Calculated properties

optB88-vdW on rev-vdW-DF2 geometries predicts that an ordered monolayer of the alkyne C8H6 (R-C≡CH → RCC* + ½ H2, R = phenyl) on clean Ag(111) (packing density 3.47 molecules/nm², 1 per supercell) (remark: not checked against measurements; noisy by about 0.05 eV) has a bare-substrate work function of 4.77 eV.

rev-vdW-DF2 gives an ordered monolayer of the carboxylic acid C5H10O2 (R-COOH → RCOO* + ½ H2, R = butyl) on clean Cu(110) (packing density 3.72 molecules/nm², 1 per supercell) (remark: not checked against measurements) a bare-substrate work function of 4.73 eV.

BEEF-vdW on rev-vdW-DF2 geometries gives an ordered monolayer of the amine C6H7N (R-NH2 → RNH2*, R = phenyl) on clean RuO2(110) surface (packing density 5.1 molecules/nm², 2 per supercell) (remark: not checked against measurements; r2SCAN+rVV10's magnetism here may be an artefact) a bare-substrate work function of 5.78 eV.

BEEF-vdW on rev-vdW-DF2 geometries gives an ordered monolayer of the alcohol C12H26O (R-OH → RO* + ½ H2, R = dodecyl) on bare Ir(111) (5.24 molecules per nm², 1 per cell) (remark: not checked against measurements) a bare-substrate work function of 5.72 eV.

BEEF-vdW on rev-vdW-DF2 geometries predicts that an ordered monolayer of the phosphonic acid C10H6F17O3P (R-PO(OH)2 → RPO3H* + ½ H2, R = 1H,1H,2H,2H-perfluorodecyl) on clean Ti(0001) (packing density 2.69 molecules/nm², 1 per supercell) (remark: not checked against measurements; r2SCAN+rVV10's magnetism here may be an artefact) has a bare-substrate work function of 4.53 eV.